With HSE, we obtain for polar orthorhombic (Pca21) HfO2 with Sr on 3.12% of the cation sites and Mo on 3.12% of the cation sites (stress-free, one quasi-random Hf30SrMoO64 cell, single domain, axis 1 the long one and 3 along the polarization as counted from fluorite) (remark: not checked against measurements) an elastic constant C11 of 273 GPa, an elastic constant C22 of 387 GPa, an elastic constant C33 of 379 GPa, an elastic constant C23 of 119 GPa, an elastic constant C13 of 69 GPa and an elastic constant C12 of 102 GPa.
With GGA-PBEsol, we obtain for wurtzite ZnO with Na on 16.7% of the cation sites and Y on 16.7% of the cation sites (stress-free, one quasi-random Zn32Na8Y8O48 cell, single domain) (remark: not checked against measurements) an elastic constant C11 of 122 GPa, an elastic constant C12 of 86 GPa, an elastic constant C13 of 66 GPa, an elastic constant C33 of 114 GPa and an elastic constant C44 of 32 GPa.
Calculations on wurtzite ZnO with Ce on 4.17% of the cation sites and compensating vacancies on 4.17% of the cation sites (stress-free, one quasi-random Zn44Ce2O48 cell, single domain) with HSE (remark: not checked against measurements) yield an elastic constant C11 of 193 GPa, an elastic constant C12 of 107 GPa, an elastic constant C13 of 94 GPa, an elastic constant C33 of 210 GPa and an elastic constant C44 of 40 GPa.
Calculations on wurtzite AlN with In on 16.7% of the cation sites and La on 16.7% of the cation sites (stress-free, one quasi-random Al32In8La8N48 cell, single domain) with r²SCAN (remark: not checked against measurements) yield an elastic constant C11 of 256 GPa, an elastic constant C12 of 120 GPa, an elastic constant C13 of 97 GPa, an elastic constant C33 of 281 GPa and an elastic constant C44 of 71 GPa.
Calculations on polar orthorhombic Hf0.5Zr0.5O2 (space group Pca2_1) with 6.25% of the cations replaced by Al and 3.12% of the anions replaced by Cl (σ = 0, Hf15Zr15Al2O62Cl2 SQS (one configuration), monodomain, direction 1 = longest axis, direction 3 = +P defined from the fluorite structure) with r²SCAN+rVV10 (remark: not checked against measurements) yield an elastic constant C11 of 297 GPa, an elastic constant C22 of 375 GPa, an elastic constant C33 of 371 GPa, an elastic constant C23 of 121 GPa, an elastic constant C13 of 76 GPa and an elastic constant C12 of 114 GPa.
With LDA, we obtain for wz-ZnO:Na,B with 25% Na and 25% B as percentages of all cation sites (fully relaxed, single Zn24Na12B12O48 SQS, single domain) (remark: not checked against measurements) an elastic constant C11 of 136 GPa, an elastic constant C12 of 80 GPa, an elastic constant C13 of 67 GPa, an elastic constant C33 of 117 GPa and an elastic constant C44 of 27 GPa.
With LDA, we obtain for polar orthorhombic (Pca21) Hf0.5Zr0.5O2 with Ga on 3.12% of the cation sites, Sc on 3.12% of the cation sites and compensating vacancies on 1.56% of the O sites (stress-free, one quasi-random Hf15Zr15GaScO63 cell, single domain, axis 1 the long one and 3 along the polarization as counted from fluorite) (remark: not checked against measurements) an elastic constant C11 of 386 GPa, an elastic constant C22 of 399 GPa, an elastic constant C33 of 394 GPa, an elastic constant C23 of 138 GPa, an elastic constant C13 of 127 GPa and an elastic constant C12 of 162 GPa.
Calculations on polar orthorhombic ZrO2 (space group Pca2_1) with 6.25% of the cations replaced by Ba and 12.5% by Ta (σ = 0, Zr26Ta4Ba2O64 SQS (one configuration), monodomain, direction 1 = longest axis, direction 3 = +P defined from the fluorite structure) with LDA (remark: not checked against measurements) yield an elastic constant C11 of 349 GPa, an elastic constant C22 of 342 GPa, an elastic constant C33 of 328 GPa, an elastic constant C23 of 123 GPa, an elastic constant C13 of 115 GPa and an elastic constant C12 of 148 GPa.
Calculations on polar o-HfO2 with 12.5% of the cations replaced by Y and 3.12% of the O sites left vacant as compensation ((111)-oriented film, ε = -2% (biaxial), one Hf28Y4O62 special quasirandom structure, monodomain, x1 along the long cell axis, x3 along P referenced to fluorite) with GGA-PBEsol (remark: not checked against measurements) yield an elastic constant C11 of 378 GPa, an elastic constant C22 of 392 GPa, an elastic constant C33 of 393 GPa, an elastic constant C23 of 143 GPa, an elastic constant C13 of 138 GPa and an elastic constant C12 of 163 GPa.
Calculations on wurtzite ZnS containing 4.17 at.% cadmium relative to total cations (fully relaxed, single Zn46Cd2S48 SQS, single domain) with GGA-PBEsol (remark: not checked against measurements) yield an elastic constant C11 of 124 GPa, an elastic constant C12 of 59 GPa, an elastic constant C13 of 46 GPa, an elastic constant C33 of 147 GPa and an elastic constant C44 of 28 GPa.
Calculations on polar orthorhombic Hf0.5Zr0.5O2 (space group Pca2_1) with 12.5% of the cations replaced by Sc and 6.25% by Mo (σ = 0, Hf13Zr13Sc4Mo2O64 SQS (one configuration), monodomain, direction 1 = longest axis, direction 3 = +P defined from the fluorite structure) with r²SCAN+rVV10 (remark: not checked against measurements) yield an elastic constant C11 of 323 GPa, an elastic constant C22 of 366 GPa, an elastic constant C33 of 368 GPa, an elastic constant C23 of 115 GPa, an elastic constant C13 of 88 GPa and an elastic constant C12 of 118 GPa.
With HSE, we obtain for polar orthorhombic HfO2 (No. 29) with La on 6.25% of cation sites, filling adjacent cation planes perpendicular to the b axis one after another, and compensating vacancies on 1.56% of O sites (mechanically free, Hf30La2O63 cell, monodomain, long axis as 1, polarization as 3, sign of P taken from the fluorite reference) (remark: not checked against measurements) an elastic constant C11 of 324 GPa, an elastic constant C22 of 385 GPa, an elastic constant C33 of 384 GPa, an elastic constant C23 of 125 GPa, an elastic constant C13 of 88 GPa and an elastic constant C12 of 125 GPa.
Calculations on polar o-ZrO2 with 12.5% of the cations replaced by Tb and 3.12% of the O sites left vacant as compensation (σ = 0, Zr28Tb4O62 SQS (one configuration), monodomain, direction 1 = longest axis, direction 3 = +P defined from the fluorite structure) with r²SCAN+rVV10 (remark: not checked against measurements; a more distorted form of the stress-free polar phase is lower) yield an elastic constant C11 of 336 GPa, an elastic constant C22 of 362 GPa, an elastic constant C33 of 374 GPa, an elastic constant C23 of 134 GPa, an elastic constant C13 of 120 GPa and an elastic constant C12 of 144 GPa.
Calculations on Pca21-phase Hf0.5Zr0.5O2 doped with 12.5% Gd and 6.25% Si (cation-site basis) and containing 3.12% compensating O vacancies (O-site basis) (σ = 0, Hf13Zr13Gd4Si2O62 SQS (one configuration), monodomain, direction 1 = longest axis, direction 3 = +P defined from the fluorite structure) with HSE (remark: not checked against measurements; the polar phase is strongly distorted; a more distorted form of the stress-free polar phase is lower) yield an elastic constant C11 of 266 GPa, an elastic constant C22 of 351 GPa, an elastic constant C33 of 331 GPa, an elastic constant C23 of 104 GPa, an elastic constant C13 of 71 GPa and an elastic constant C12 of 100 GPa.
Calculations on polar orthorhombic (Pca21) ZrO2 with 12.5% Ce on the cation sites, the dopants filling adjacent cation planes in turn, normal to the a axis (mechanically free, Zr28Ce4O64 cell, monodomain, long axis as 1, polarization as 3, sign of P taken from the fluorite reference) with LDA (remark: not checked against measurements) yield an elastic constant C11 of 373 GPa, an elastic constant C22 of 375 GPa, an elastic constant C33 of 343 GPa, an elastic constant C23 of 127 GPa, an elastic constant C13 of 127 GPa and an elastic constant C12 of 163 GPa.
Calculations on wz-GaN:Li,Ta with 16.7% Li and 16.7% Ta as percentages of all cation sites (fully relaxed, single Ga32Li8Ta8N48 SQS, single domain) with GGA-PBEsol (remark: not checked against measurements; the gap is narrow, which makes responses unsure) yield an elastic constant C11 of 233 GPa, an elastic constant C12 of 106 GPa, an elastic constant C13 of 81 GPa, an elastic constant C33 of 174 GPa and an elastic constant C44 of 67 GPa.